Simulation summary

crystal; symmetry; case; functional; remark; formation energy [eV]
orthorhombic Al4 As3 P1; Pmm2, No. 25; Al_P×, biaxially strained by -2.4% in the (001) plane, supercell of 32 atoms, pure-element chemical potentials; r2SCAN; doubtful: it includes the strain energy of another functional's geometry; 4.72
rhombohedral Sb2 Se2 Te1; R3m, No. 160; Sbᵢ×, 35-site supercell, all Δμ = 0 relative to the elemental phases; PBE+D3(BJ); -; 2.56
Si2C; Imm2; neutral Si vacancy (next to 4 Si), 30-atom cell, Si-rich; MACE-MPA-0 (machine-learned potential); -; 0.81
In2Al3P2As3; Cm; neutral Al-on-As antisite (next to 3 Al and 1 In), 30-atom cell, from the pure elements; PET-OMat-S (machine-learned potential); -; 3.09
Ga4PAs3; R3m; neutral Ga interstitial, 32-atom cell, from the pure elements; LDA; doubtful: it includes the strain energy of another functional's geometry; 2.80
monoclinic Al1 As5 Ga3 In1; Cm, No. 8; Gaᵢ×, 30-site supercell, all Δμ = 0 relative to the elemental phases; PBE; doubtful; 2.32
cubic Ca3 I3 P1; I4₁32, No. 214; Cuᵢ×, 28-site supercell, all Δμ = 0 relative to the elemental phases; r2SCAN; -; 2.34
tetragonal Ag1 Na1 Se1; P4/nmm, No. 129; Ag_Na×, 24-site supercell, all Δμ = 0 relative to the elemental phases; LDA; -; 1.98
Ga4Al2As5N; Pm; neutral As-on-Ga antisite (site 1 of 4), 24-atom cell, from the pure elements; AM05; doubtful: it includes the strain energy of another functional's geometry; 1.46
A15 niobium-tin; Pm-3n, No. 223; Cᵢ×, Sn-rich limit, 32-atom supercell; SevenNet-0 (machine-learned potential); -; 0.43
tetragonal Si5 Sn1; I-4m2, No. 119; Fᵢ×, Si-rich limit, 30-atom supercell; MS2; doubtful: it includes the strain energy of another functional's geometry; -1.42
monoclinic C3 Ge1 Si8; Cm, No. 8; Vac_C× (site 2 of 3), 36-site supercell, all Δμ = 0 relative to the elemental phases; SCAN; doubtful: it includes the strain energy of another functional's geometry; 1.37